First-principles data

At the GFN1-xTB (tight binding) level, Sn5SiGe6 [P3m1] (-3% biaxial strain in the (11-20) plane) shows an energy relative to the unstrained cell of 13.46 meV/atom and a mean in-plane stress, positive in tension of -2.726 GPa.